GaInCs2TeS3 in Cm; HSE06; calculated minimum direct energy gap 3.36 eV
AuAg7P8N16 in P-4; r2SCANh; calculated band-gap energy 2.60 eV
Ga2ZnSiAs4 in I-42m; HSE06; formation energy per atom -0.36 eV/atom
Nb3InBa2O10 in Amm2; r2SCAN; V/N 15.5 Å^3/atom
Ho6Ni13Ga3C in R-3m, no spin; r2SCAN (remark: 4f levels left out); calculated band-gap energy 0.00 eV
MgB12C2 in Imma; HSE06; calculated band-gap energy 2.93 eV
CdSiP2 (cadmium silicon phosphide) in Pna2_1, carriers: holes; HSE06 with spin-orbit coupling where it matters, at 300 K; HSE06 hole DOS mass 0.65 m₀
Zn9Se8Cl2 in P-4m2, (001)-oriented surface; r2SCAN+rVV10; semi-local DFT ionization potential (IP) 6.60 eV; E_vac − E_CBM (semilocal DFT) 4.57 eV
KSbO3-type Ir3La3O11, (111)-oriented surface; r2SCAN; vacuum work function 4.46 eV
ZnMgAs4 in F222, (133)-oriented surface; r2SCAN (remark: may be polar); E_surf 0.64 J/m2
InNHF in P212121; HSE06+D3; total magnetic moment per atom 0.00 μ_B/atom
LiGaO2 (lithium gallate) in I4_1/amd; r2SCAN, averaged at 300 K, over all directions; average hole effective mass 1.77 m₀